DFT results

We ran r2SCAN+rVV10 on triclinic SbPO$_2$F$_6$ in P$\bar{1}$ and found that its hole mass along an axis tilted 13° from [10$\bar{1}$] is 18 m_e and its hole mass along an axis tilted 6° from [1$\bar{1}$1] is 47 m_e. We ran r²SCAN on orthorhombic tantalum molybdenum antimonide (Ta$_6$Mo$_5$Sb) in Immm and found that its unscreened Drude plasma frequency ħω_p is 3.23 eV, its smallest principal Drude plasma energy ħω_p is 3.15 eV, its energy of the lowest-lying plasmon is 22.38 eV, its fraction of incident sunlight absorbed by an opaque specimen is 40 %, its visible light transmission (VLT) through a 10 nm film is 15 % and its bandwidth of hyperbolic dispersion is 0.00 eV. When K7NaZn2O6 in P-1 is calculated with r²SCAN, the Bader volume averaged over K sites is 20.2 Å^3, the Bader volume averaged over Na sites is 9.2 Å^3, the Bader volume averaged over Zn sites is 14.6 Å^3 and the Bader volume averaged over O sites is 19.6 Å^3. We ran r²SCAN on orthorhombic BaLaON in Pmc2$_1$ and found that its energy separation between the two highest valence bands is 0.19 eV. We ran r2SCAN+rVV10 on trigonal U$_2$H$_2$IBr$_3$ in P3m1 and found that its hole eff. mass (ab plane) is 22 m_e. When monoclinic intermetallic Ta$_8$WMo$_2$ in C2/m is calculated with r²SCAN, the unscreened Drude plasma frequency ħω_p is 5.57 eV, the smallest principal Drude plasma energy ħω_p is 5.35 eV, the energy of the lowest-lying plasmon is 23.10 eV, the Q$_{LSP}$ (−ε′/ε″) at 633 nm is 0.00, the fraction of incident sunlight absorbed by an opaque specimen is 35 % and the visible light transmission (VLT) through a 10 nm film is 23 %. We ran r²SCAN on NdMg2Cu9 in P63/mmc and found that its avg. Bader charge (Nd) is 1.49 e, its avg. Bader charge (Mg) is 1.55 e and its avg. Bader charge (Cu) is -0.51 e. We ran r²SCAN on rhombohedral intermetallic CuAu$_4$Zn$_2$Al in R$\bar{3}$m and found that its ΔH$_f$ is -0.22 eV per atom. We ran r²SCAN on orthorhombic calcium platinum germanide (Ca$_2$Pt$_3$Ge$_5$) in Ibam and found that its free-carrier plasma frequency is 3.34 eV, its RMS Fermi velocity is 5.16 ×10⁵ m/s, its product of resistivity and mean free path is 24.3 ×10⁻¹⁶ Ω m², its lowest Drude plasma frequency is 3.24 eV, its maximum plasma frequency is 3.44 eV and its ρλ product along the best axis is 23.9 ×10⁻¹⁶ Ω m². We ran r2SCAN+U on ZnMoF6 in C2/m and found that its spontaneous magnetization is 0.20 T. We ran r²SCAN on monoclinic cesium lanthanum fluoride (Cs$_3$LaF$_6$) in C2/m and found that its formation energy relative to the convex hull is 30 meV/atom, its atomization energy per atom is 4.64 eV per atom and its density is 4.23 g/cm³. When hexagonal intermetallic Nb$_2$Ni$_3$Ga in P6$_3$/mmc is calculated with r²SCAN, the size of the Ni NMR quadrupolar coupling C$_Q$ is 4.05 MHz, the Ni NQR frequency ν$_{NQR}$ (highest line) is 2.15 MHz, the main component V$_{zz}$ of the EFG tensor at Ga is -1.67 ×10²¹ V/m², the (V$_{xx}$ − V$_{yy}$)/V$_{zz}$ at the Ga site is 0.00, the size of the Ga NMR quadrupolar coupling C$_Q$ is 6.92 MHz and the Ga NQR frequency ν$_{NQR}$ (highest line) is 3.46 MHz. When tetragonal intermetallic MgZnIn$_{14}$ in P4/mmm is calculated with r²SCAN, the optical dielectric constant (real part, 633 nm) is -43 and the imaginary permittivity ε″ at 633 nm is 15. We ran r²SCAN on monoclinic KAlGe$_3$O$_8$ in Cm and found that its ΔH$_f$ is -2.18 eV per atom. We ran r2SCAN+U+rVV10 shifted to the HSE06 gap on monoclinic sodium manganese bromide (Na$_2$MnBr$_6$) in P2$_1$/c and found that its RI (long-wavelength limit) is 2.59, its high-frequency dielectric constant is 6.72, its refractive index n (λ = 589 nm) is 1.74, its optical anisotropy Δn in the long-wavelength limit is 0.088, its refractive-index anisotropy at 589 nm is 0.330 and its energy at which direct absorption first reaches 1 per micrometre is 1.25 eV. When C6H6ClNO2S in Cc is calculated with r2SCAN+rVV10, the average electron effective mass is 8.00 m_e. We ran r2SCAN+U+rVV10 on monoclinic zinc vanadium chloride (ZnVCl$_4$) in P2/m and found that its size of the V NMR quadrupolar coupling C$_Q$ is 0.405 MHz and its V NQR frequency ν$_{NQR}$ (highest line) is 0.086 MHz. When monoclinic potassium manganese oxide (K$_2$Mn$_2$O$_3$) in P2$_1$/c is calculated with r2SCAN+U, the number of electrons in occupied 3p states per K atom is 5.9, the occupied K 3p band center relative to the valence band maximum is -13.72 eV, the number of electrons in occupied 3d states per Mn atom is 5.2, the occupied Mn 3d band center relative to the valence band maximum is -2.58 eV, the number of electrons in occupied 2p states per O atom is 5.3 and the occupied O 2p band center relative to the valence band maximum is -2.88 eV. We ran HSE06 on tetragonal yttrium molybdenum oxide (Y$_2$MoO$_6$) in I4$_1$/acd and found that its theoretical minimum direct band gap is 3.80 eV and its theoretical band gap with SOC is 3.68 eV. When tetragonal lanthanum magnesium nitride (La$_3$MgN$_3$) in P4/mmm is calculated with HSE06, the theoretical band gap is 0.00 eV. When RbAgCuF6 in C2 is calculated with r²SCAN, the ΔH$_f$ is -1.88 eV per atom. We ran r²SCAN on 6H-perovskite Ba$_3$ZnOs$_2$O$_9$ and found that its formation energy relative to the convex hull is 0.0 meV/atom, its atomization energy per atom is 5.43 eV per atom, its density is 8.10 g/cm³ and its ΔE$_f$ with SOC is -2.133 eV per atom. We ran r2SCAN + SOC on orthorhombic Pb$_2$(CO$_3$)F$_2$ in Pbcn and found that its spin splitting of the valence band is 0.00 meV, its valence-band spin-splitting coefficient α is 0.00 eV Å, its SOC-induced conduction-band spin splitting is 0.00 meV and its linear spin-splitting coefficient of the conduction band is 0.00 eV Å. When MgHg2S3 in Imm2 is calculated with r2SCAN+rVV10, the energy separation between the two highest valence bands is 0.01 eV.